Sc$_{3}$Ag$_{4}$Si$_{4}$ in Immm by DFT (r2SCAN) => mean interband ε″ (800–2500 nm) 29
Ba$_{2}$Zn$_{2}$SnSi in P$\bar{6}$m2 by DFT (r2SCAN) => mean interband ε″ (800–2500 nm) 14
Hf$_{3}$Mn$_{2}$Pt in P4/mmm by DFT (r2SCAN) => mean interband ε″ (800–2500 nm) 32
Y$_{2}$SbSe in Pmmn by r²SCAN+rVV10 => mean interband ε″ (800–2500 nm) 3.3